DFT results

V_O with added N near the a-HfO2/a-In3GaZn2O8 interface, 0.5 Å into the amorphous In3GaZn2O8 from interface 2 by DFT-r2SCAN (remark: one site in one model; shallow levels aren't counted; includes a wider rearrangement of the stack) => equilibrium trap charge state with E_F at E_v of a-In3GaZn2O8 3 e, thermodynamically stable charge state for E_F at the a-In3GaZn2O8 CBM 1 e
V_O with added N near the a-Al2O3/a-In3GaZn2O8 interface, 6.7 Å into the amorphous In3GaZn2O8 from interface 2 by DFT-r2SCAN (remark: one site in one model; shallow levels aren't counted; includes a wider rearrangement of the stack) => equilibrium trap charge state with E_F at E_v of a-In3GaZn2O8 4 e, thermodynamically stable charge state for E_F at the a-In3GaZn2O8 CBM -1 e